Calculated properties

Calculations on CH3C(C)CH adsorbed on Al/Sc-terminated Al3Sc(111) with rev-vdW-DF2 yield a closest C(ads)–Al(surf) contact of 2.05 Å, a closest C(ads)–Sc(surf) contact of 2.14 Å, a max. C-C bond length (adsorbate) of 1.50 Å and a max. C-H bond length (adsorbate) of 1.12 Å.